DFT results

At the DFT-PBEsol level, Ni at the Fe position in FeMo₂B₂ (P4/mbm) (substituted fraction x = 1/6) shows a density of states N(E) averaged over approximately EF ± 0.4 eV of 0.542 states/eV per atom, a spin polarisation in the vicinity of the Fermi level of -23.06 %, a net spin magnetization integrated over the cell of 8.658 μB and a largest local spin magnetic moment μ_spin of 1.642 μB.